DFT results

| formula | space group | system | functional | heat of solution of the dopant [eV] | heat of solution of the dopant at saturation [eV] | change of volume by one atom of the dopant [Å³] | binding energy of the dopant with a vacancy [eV] |
|---|---|---|---|---|---|---|---|
| Hf24PbSi15 | Imm2 | dilute Pb solute | r²SCAN | 1.37 | 1.37 | 12.9 | 0.78 |